Within r²SCAN, a Ga atom (bonded to 5 O; 2.48 Å from the defect) at an O vacancy holding two H (charge +2; as one H on metal and a hydroxyl; the missing O was bonded to 2 Ga and 1 Zn; nearest metals Zn at 1.7 Å, Ga at 1.8 Å, Ga at 3.1 Å, Ga at 3.3 Å and Ga at 3.3 Å) in amorphous Ga-Zn oxide (Ga:Zn = 2:1) (remark: such values missed their lab check; a learned potential made the glass; includes a lasting rearrangement of the glass) is found to have a C_Q (e²qQ/h) of ⁷¹Ga of 18.5 MHz and an EFG tensor asymmetry of 0.34. Within r²SCAN, a Ga atom (bonded to 4 O; 3.61 Å from the defect) at an O vacancy (charge +2; the missing O was bonded to 1 In, 1 Ga and 1 Zn; nearest metals In at 2.2 Å, Ga at 2.3 Å, Zn at 2.4 Å, Zn at 3.2 Å and Zn at 3.3 Å) in non-crystalline In–Ga–Zn oxide with [In]:[Ga]:[Zn] = 1:1:2 (remark: such values missed their lab check; a learned potential made the glass) is found to have a C_Q (e²qQ/h) of ⁷¹Ga of -21.9 MHz and an EFG tensor asymmetry of 0.41. Within r2SCAN with semicore states, a Ga atom (bonded to 4 O at 1.84 to 1.91 Å) (the higher in coupling of 2 such) in amorphous Ga-Zn oxide (Ga:Zn = 1:1) (defect-free, quenched sample 8) (remark: such values missed their lab check; a learned potential made the glass) is found to have a C_Q (e²qQ/h) of ⁷¹Ga of 11.5 MHz. Within LAK on r2SCAN geometries, a Ga atom (with a share of the trapped electrons; neighbours O at 1.85, 1.96 and 1.98 Å; nearest metal In at 2.73 Å; 2.54 Å from the defect) at interstitial H (charge -1; as a hydroxyl; nearest metals Ga at 2.4 Å, Ga at 2.5 Å, Ga at 2.5 Å, In at 2.9 Å and Ga at 3.2 Å) in amorphous In-Ga-O with In:Ga = 1:2 (remark: such values missed their lab check; a learned potential made the glass; metals trap two of the electrons, and in HSE06 such forms are almost never as stable as charge +1) is found to have a C_Q (e²qQ/h) of ⁷¹Ga of 24.5 MHz and an EFG tensor asymmetry of 0.59. Within LAK on r2SCAN geometries, a Ga atom (bonded to 4 O; 2.88 Å from the defect) at interstitial H (charge -1; as a hydroxyl; nearest metals Ga at 2.2 Å, Zn at 2.4 Å, Zn at 2.5 Å, Ga at 2.5 Å and Zn at 2.6 Å) in non-crystalline In–Ga–Zn oxide with [In]:[Ga]:[Zn] = 1:2:1 (remark: such values missed their lab check; a learned potential made the glass; metals trap two of the electrons, and in HSE06 such forms are almost never as stable as charge +1; includes a lasting rearrangement of the glass) is found to have a C_Q (e²qQ/h) of ⁷¹Ga of 20.5 MHz. A Ga atom (bonded to 5 O; 3.97 Å from the defect) at interstitial H (charge -1; as a hydroxyl; nearest metals Ga at 2.5 Å, Zn at 2.5 Å, Ga at 2.5 Å, Ga at 2.5 Å and Ga at 2.7 Å) in non-crystalline In–Ga–Zn oxide with [In]:[Ga]:[Zn] = 1:4:1 was studied in HSE06 on r2SCAN geometries (remark: such values missed their lab check; a learned potential made the glass; metals trap two of the electrons, and in HSE06 such forms are almost never as stable as charge +1; includes a lasting rearrangement of the glass), where its C_Q (e²qQ/h) of ⁷¹Ga equals 17.1 MHz. A Ga atom (bonded to 5 O; 2.38 Å from the defect) at interstitial H (charge +1; as a hydroxyl; nearest metals Ga at 2.4 Å, Ga at 2.4 Å, Ga at 2.8 Å, Ga at 3.0 Å and Ga at 3.3 Å) in amorphous Ga2O3 was studied in r²SCAN (remark: such values missed their lab check; a learned potential made the glass), where its C_Q (e²qQ/h) of ⁷¹Ga equals -22.2 MHz and its EFG tensor asymmetry equals 0.65. Within HSE06 on r2SCAN geometries, a Ga atom (bonded to 4 O; to 5 O without the defect; 2.42 Å from the defect) at an O vacancy (charge 0; the missing O was bonded to 1 Ga and 2 Zn; nearest metals Zn at 1.6 Å, Zn at 1.6 Å, Ga at 2.4 Å, Zn at 2.7 Å and Zn at 2.8 Å) in amorphous Ga-Zn-O with Ga:Zn = 1:5 (remark: such values missed their lab check; a learned potential made the glass) is found to have a C_Q (e²qQ/h) of ⁷¹Ga of 22.2 MHz. A Ga atom (neighbours O at 1.80, 1.85 and 1.86 Å; H at 1.68 Å; nearest metal Ga at 3.08 Å; 1.68 Å from the defect) at an O vacancy holding two H (charge 0; as two H on metals; the missing O was bonded to 3 Ga; nearest metals Ga at 1.9 Å, Ga at 2.0 Å, Ga at 2.1 Å, Ga at 3.7 Å and Ga at 3.9 Å) in amorphous In-Ga-O with In:Ga = 1:5 was studied in HSE06 on r2SCAN geometries (remark: such values missed their lab check; a learned potential made the glass; the sign means little, as η is near 1), where its C_Q (e²qQ/h) of ⁷¹Ga equals 16.9 MHz and its EFG tensor asymmetry equals 0.92. A Ga atom (bonded to 4 O; 3.92 Å from the defect) at interstitial H (charge -1; as H on metal; nearest metals Ga at 1.5 Å, Ga at 2.5 Å, Ga at 2.7 Å, In at 2.9 Å and In at 3.2 Å) in non-crystalline In–Ga–Zn oxide with [In]:[Ga]:[Zn] = 2:3:1 was studied in LAK on r2SCAN geometries (remark: such values missed their lab check; a learned potential made the glass; usually not the lowest form at this charge), where its C_Q (e²qQ/h) of ⁷¹Ga equals 11.3 MHz. Within r2SCAN with semicore states, a Ga atom (bonded to 4 O at 1.77 to 1.88 Å) in non-crystalline In–Ga–Zn oxide with [In]:[Ga]:[Zn] = 1:3:6 (non-defective cell, melt-quench realization 6) (remark: such values missed their lab check; a learned potential made the glass; the sign means little, as η is near 1) is found to have a C_Q (e²qQ/h) of ⁷¹Ga of -17.7 MHz. A Ga atom (bonded to 4 O at 1.81 to 1.88 Å) (the highest in coupling of 4 such) in amorphous Ga-Zn-O with Ga:Zn = 5:1 (non-defective cell, melt-quench realization 6) was studied in r2SCAN with semicore states (remark: such values missed their lab check; a learned potential made the glass), where its C_Q (e²qQ/h) of ⁷¹Ga equals 27.0 MHz. A Ga atom (bonded to 4 O; 3.28 Å from the defect) at an O vacancy with one H 2.2 Å away (charge -1; as H on metal; the missing O was bonded to 1 Ga and 2 Zn; the metals nearest to the vacant site are Zn at 1.6 Å, Ga at 1.7 Å, Zn at 1.7 Å, Zn at 2.7 Å and Zn at 3.3 Å) in amorphous-phase InGaZnO₄ was studied in r²SCAN (remark: such values missed their lab check; a learned potential made the glass; it may ionize in a larger cell; metals trap two of the electrons, and in HSE06 such forms are almost never as stable as charge +1), where its C_Q (e²qQ/h) of ⁷¹Ga equals -22.3 MHz and its EFG tensor asymmetry equals 0.71. Within LAK on r2SCAN geometries, a Ga atom (neighbours O at 1.80, 1.82, 1.84 and 1.94 Å; nearest metal In at 3.01 Å; 2.23 Å from the defect) at an O vacancy (charge +2; the missing O was bonded to 3 In and 1 Ga; nearest metals Ga at 2.2 Å, In at 2.3 Å, In at 2.8 Å and Ga at 3.9 Å) in non-crystalline In–Ga–Zn oxide with [In]:[Ga]:[Zn] = 10:1:1 (remark: such values missed their lab check; a learned potential made the glass; includes a lasting rearrangement of the glass) is found to have a C_Q (e²qQ/h) of ⁷¹Ga of 26.0 MHz and an EFG tensor asymmetry of 0.54. A Ga atom (bonded to 5 O; 3.60 Å from the defect) at an O vacancy (charge +2; the missing O was bonded to 2 In and 1 Ga; nearest metals Ga at 2.0 Å, In at 2.0 Å, In at 2.5 Å, In at 3.4 Å and In at 3.4 Å) in amorphous In-Ga-O with In:Ga = 2:1 was studied in LAK on r2SCAN geometries (remark: such values missed their lab check; a learned potential made the glass), where its C_Q (e²qQ/h) of ⁷¹Ga equals 14.9 MHz. A Ga atom (bonded to 4 O at 1.80 to 1.86 Å) in amorphous Ga-Zn oxide (Ga:Zn = 1:2) (defect-free, quenched sample 7) was studied in LAK on r2SCAN geometries (remark: such values missed their lab check; a learned potential made the glass), where its C_Q (e²qQ/h) of ⁷¹Ga equals 13.9 MHz. A Ga atom (bonded to 4 O; 3.57 Å from the defect) at an O vacancy (charge 0; the missing O was bonded to 1 In and 2 Ga; nearest metals Ga at 1.5 Å, In at 1.6 Å, Ga at 2.6 Å, Ga at 3.3 Å and In at 3.4 Å) in amorphous In-Ga-O with In:Ga = 1:1 was studied in HSE06 on r2SCAN geometries (remark: such values missed their lab check; a learned potential made the glass), where its C_Q (e²qQ/h) of ⁷¹Ga equals -21.1 MHz. A Ga atom (bonded to 4 O at 1.84 to 1.87 Å) in non-crystalline In–Ga–Zn oxide with [In]:[Ga]:[Zn] = 1:3:2 (non-defective cell, melt-quench realization 6) was studied in r2SCAN with semicore states (remark: such values missed their lab check; a learned potential made the glass), where its C_Q (e²qQ/h) of ⁷¹Ga equals 20.9 MHz. Within LAK on r2SCAN geometries, a Ga atom (bonded to 4 O at 1.83 to 1.89 Å) in non-crystalline In–Ga–Zn oxide with [In]:[Ga]:[Zn] = 2:1:3 (non-defective cell, melt-quench realization 6) (remark: such values missed their lab check; a learned potential made the glass) is found to have a C_Q (e²qQ/h) of ⁷¹Ga of 15.8 MHz. Within HSE06 on r2SCAN geometries, a Ga atom (bonded to 4 O; 2.92 Å from the defect) at interstitial H (charge -1; as H on metal; nearest metals Ga at 1.6 Å, Ga at 2.9 Å, In at 3.0 Å, Zn at 3.5 Å and Ga at 3.5 Å) in non-crystalline In–Ga–Zn oxide with [In]:[Ga]:[Zn] = 3:2:1 (remark: such values missed their lab check; a learned potential made the glass; usually not the lowest form at this charge; the sign means little, as η is near 1) is found to have a C_Q (e²qQ/h) of ⁷¹Ga of 16.3 MHz. A Ga atom (bonded to 5 O; 3.94 Å from the defect) at interstitial H (charge -1; as H on metal; nearest metals In at 1.8 Å, In at 2.2 Å, In at 2.8 Å, Ga at 3.6 Å and In at 3.6 Å) in amorphous In-Ga-Zn oxide (In:Ga:Zn = 3:1:1) was studied in HSE06 on r2SCAN geometries (remark: such values missed their lab check; a learned potential made the glass; the structure isn't a minimum in HSE06; usually not the lowest form at this charge; includes a lasting rearrangement of the glass), where its C_Q (e²qQ/h) of ⁷¹Ga equals -33.6 MHz.